{"formula": "MoTe1.767S0.233", "sg": "No. 194", "case": "random-alloy phase", "xc": "HSE06 hybrid DFT", "K-point conduction-band edge measured from the valence-band top [eV]": 1.39}
{"formula": "In0.75Ga0.25TaO4", "sg": "No. 13", "case": "random-alloy phase", "xc": "HSE06 hybrid DFT", "energy of the lowest conduction band near the k-point (0.29, 0.49, 0.35) above the valence-band top [eV]": 5.52, "bandgap to the lowest conduction state at the zone-edge wave vector (0, 0.5, 0) [eV]": 5.61, "Ec(Γ) − E_VBM [eV]": 5.76}
{"formula": "Sr0.267Ba0.733S3", "sg": "No. 113", "case": "random-alloy phase", "xc": "HSE06 hybrid DFT", "energy of the lowest conduction band near the k-point (0, 0, 0.13) above the valence-band top [eV]": 2.51}
{"formula": "Ba4Nb1.25Ta0.75O9", "sg": "No. 176", "case": "random-alloy phase", "xc": "HSE06 hybrid DFT", "Ec(Γ) − E_VBM [eV]": 5.51}
{"formula": "Ba0.65Sr0.35WO4", "sg": "No. 88", "case": "random-alloy phase", "xc": "HSE06 hybrid DFT", "bandgap to the lowest conduction state at the zone-edge wave vector (0, 0, 1) [eV]": 6.27, "energy of the lowest conduction band near the k-point (0.36, 0.54, 0) above the valence-band top [eV]": 6.39, "energy of the lowest conduction band near the k-point (0.3, 0.06, 1) above the valence-band top [eV]": 6.50}
{"formula": "Ba2Sn0.222Zr0.778O4", "sg": "No. 139", "case": "random-alloy phase", "xc": "HSE06 hybrid DFT", "Ec(Γ) − E_VBM [eV]": 4.96}
{"formula": "Mg0.5Zn0.5GeAs2", "sg": "No. 122", "case": "random-alloy phase", "xc": "HSE06 hybrid DFT", "bandgap to the lowest conduction state at the zone-edge wave vector (0.5, 0.5, 0) [eV]": 1.54}
{"formula": "CdSi0.25Ge0.75P2", "sg": "No. 122", "case": "random-alloy phase", "xc": "HSE06 hybrid DFT", "bandgap to the lowest conduction state at the zone-edge wave vector (0.5, 0.5, 0) [eV]": 2.09}
{"formula": "MoTe0.733S1.267", "sg": "No. 194", "case": "random-alloy phase", "xc": "HSE06 hybrid DFT", "K-point conduction-band edge measured from the valence-band top [eV]": 1.47}
{"formula": "Cu2HgSnTe2S2", "sg": "No. 121", "case": "random-alloy phase", "xc": "HSE06 hybrid DFT", "bandgap to the lowest conduction state at the zone-edge wave vector (0.5, 0.5, 0) [eV]": 0.80}
{"formula": "Zn0.375Mg0.625GeAs2", "sg": "I-42d", "case": "random alloy", "xc": "HSE06 hybrid DFT", "bandgap to the lowest conduction state at the zone-edge wave vector (0.5, 0.5, 0) [eV]": 1.60}
{"formula": "Ca0.75Sr0.25Ta2O6", "sg": "No. 62", "case": "random-alloy phase", "xc": "HSE06 hybrid DFT", "energy of the lowest conduction band near the k-point (0, 0.25, 0) above the valence-band top [eV]": 5.32}